DFT results

| Compound | Case | Theory | d_TS(O–H) of the bond cleaved in the reaction [Å] | Lower bound on the imaginary frequency of the transition state [1/cm] | Zero-point correction to the TS energy referenced to the separated reactants [eV] |
|---|---|---|---|---|---|
| clean Mo(110) | reaction nPrCOOH → C4H7O* + O* + H* (in which further bonds part too; nPrCOOH = butanoic acid), supercell area of 1.12 nm² | r2SCAN+rVV10 | 1.24 | 1383 | -0.24 |
| clean W(110) | reaction Hhfac → hfac* + H* (by O-H scission; Hhfac = hexafluoroacetylacetone (enol)), supercell area of 1.13 nm² | r2SCAN+rVV10 | 1.18 | 1466 | -0.24 |